DFT-r2SCAN gives Ca$_{3}$LiN (#221) a calculated density of 1.89 g/cm3, an E$_{hull}$ (compound itself excluded from the hull) of 78 meV/atom, a crystal binding energy relative to isolated atoms of 2.99 eV atom⁻¹ and a total DOS at the Fermi energy of 0.70 per eV per atom.
r²SCAN+rVV10 predicts that AlNaCs$_{2}$Sb$_{2}$ (#72) has a calculated density of 4.25 g/cm3 and a crystal binding energy relative to isolated atoms of 2.65 eV atom⁻¹.
r²SCAN+rVV10 predicts that CuPtBa$_{2}$P$_{2}$ (#187) has a calculated density of 7.02 g/cm3, an E$_{hull}$ (compound itself excluded from the hull) of 36 meV/atom, a crystal binding energy relative to isolated atoms of 4.67 eV atom⁻¹ and a total DOS at the Fermi energy of 0.30 per eV per atom.
DFT-r2SCAN gives chalcopyrite AlAgSe$_{2}$ a calculated density of 4.94 g/cm3, an E$_{hull}$ (compound itself excluded from the hull) of -49 meV/atom and a crystal binding energy relative to isolated atoms of 3.62 eV atom⁻¹. In the lab, AlAgSe2 (I-42d) shows a density of 5.07 g/cm³ (chalcopyrite, X-ray).
DFT-r2SCAN gives orthorhombic CeSrO$_{3}$ a calculated density of 5.74 g/cm3, an E$_{hull}$ (compound itself excluded from the hull) of 21 meV/atom and a crystal binding energy relative to isolated atoms of 6.29 eV atom⁻¹. When CeSrO3 (Pnma) is measured, the density is 5.854 g/cm³ (perovskite, from unit-cell volume).
DFT-r2SCAN gives Pt$_{4}$Sr$_{4}$SiP$_{3}$ (#146) a calculated density of 7.84 g/cm3, an E$_{hull}$ (compound itself excluded from the hull) of 6 meV/atom, a crystal binding energy relative to isolated atoms of 4.94 eV atom⁻¹ and a total DOS at the Fermi energy of 0.58 per eV per atom.
DFT-r2SCAN gives MoV$_{4}$O$_{13}$ (#6) (non-spin-polarized) a calculated density of 3.58 g/cm3 and a crystal binding energy relative to isolated atoms of 5.77 eV atom⁻¹.
r²SCAN+U gives Mn$_{2}$Li$_{7}$O$_{6}$F$_{3}$ (#148) a calculated density of 3.53 g/cm3 and an E$_{hull}$ (compound itself excluded from the hull) of 1 meV/atom.
DFT-PBEsol predicts that CaPtBi (F-43m) has a calculated density of 9.80 g/cm3 and a total DOS at the Fermi energy of 0.66 per eV per atom.
DFT-r2SCAN gives LiBS$_{2}$ (#122) a calculated density of 2.30 g/cm3 and a crystal binding energy relative to isolated atoms of 4.34 eV atom⁻¹.
DFT-r2SCAN gives NaY(PO4)F (C2/m) a calculated density of 3.90 g/cm3, an E$_{hull}$ (compound itself excluded from the hull) of 2 meV/atom and a crystal binding energy relative to isolated atoms of 5.81 eV atom⁻¹.
DFT-r2SCAN predicts that Mg$_{4}$Na$_{3}$RbF$_{12}$ (#31) has a calculated density of 3.34 g/cm3 and a crystal binding energy relative to isolated atoms of 4.56 eV atom⁻¹.
r²SCAN+rVV10 predicts that EuCl$_{2}$ (#62) has a calculated density of 5.03 g/cm3 and a crystal binding energy relative to isolated atoms of 4.51 eV atom⁻¹. Measurements on it find a density of 4.9 g/cm³ (PbCl2 type, 298 K, X-ray diffraction).
DFT-r2SCAN predicts that Ta$_{2}$N$_{3}$ (#63) has a calculated density of 12.83 g/cm3, a crystal binding energy relative to isolated atoms of 7.25 eV atom⁻¹ and a total DOS at the Fermi energy of 0.168 per eV per atom.
DFT-r2SCAN predicts that ZrHg (P4/mmm) has a calculated density of 11.35 g/cm3, an E$_{hull}$ (compound itself excluded from the hull) of -58 meV/atom and a total DOS at the Fermi energy of 0.54 per eV per atom.
DFT-PBEsol predicts that calcite-type AlBO$_{3}$ (#167) has a calculated density of 3.59 g/cm3.
DFT-r2SCAN predicts that LuScPtAu (F-43m) has a calculated density of 12.97 g/cm3, an E$_{hull}$ (compound itself excluded from the hull) of 43 meV/atom, a crystal binding energy relative to isolated atoms of 5.45 eV atom⁻¹ and a total DOS at the Fermi energy of 0.60 per eV per atom.
DFT-r2SCAN gives SnHgTl$_{2}$Se$_{4}$ (#121) a calculated density of 7.47 g/cm3, an E$_{hull}$ (compound itself excluded from the hull) of -9 meV/atom and a crystal binding energy relative to isolated atoms of 2.69 eV atom⁻¹. In the lab, SnHgTl2Se4 (I-42m) shows a density of 7.7871 g/cm³ (tetragonal, X-ray density).
DFT-r2SCAN predicts that CuLuSi (#194) has a calculated density of 8.50 g/cm3, an E$_{hull}$ (compound itself excluded from the hull) of -44 meV/atom, a crystal binding energy relative to isolated atoms of 4.98 eV atom⁻¹ and a total DOS at the Fermi energy of 0.34 per eV per atom.
r²SCAN+rVV10 gives Be (#166) a calculated density of 1.90 g/cm3, a crystal binding energy relative to isolated atoms of 3.87 eV atom⁻¹ and a total DOS at the Fermi energy of 0.054 per eV per atom. When Be (70-layer polytype, P63/mmc) is measured, the density is 1.85 g/cm³ (polycrystal, grade I-70H). When Be (hcp, P63/mmc) is measured, the cohesive energy is 3.32 eV per atom.
DFT-r2SCAN gives NaLi2PdH3 (P4/mmm) a calculated density of 3.16 g/cm3, a crystal binding energy relative to isolated atoms of 2.59 eV atom⁻¹ and a total DOS at the Fermi energy of 0.05 per eV per atom.
DFT-r2SCAN gives SnKSb (#186) a calculated density of 4.21 g/cm3, an E$_{hull}$ (compound itself excluded from the hull) of -40 meV/atom and a crystal binding energy relative to isolated atoms of 2.66 eV atom⁻¹.
DFT-r2SCAN predicts that RhScH (#123) has a calculated density of 6.86 g/cm3, an E$_{hull}$ (compound itself excluded from the hull) of 48 meV/atom, a crystal binding energy relative to isolated atoms of 4.71 eV atom⁻¹ and a total DOS at the Fermi energy of 0.27 per eV per atom.
r²SCAN+rVV10 predicts that SrTl$_{2}$I$_{4}$ (#139) has a calculated density of 6.04 g/cm3, an E$_{hull}$ (compound itself excluded from the hull) of 58 meV/atom and a crystal binding energy relative to isolated atoms of 2.98 eV atom⁻¹.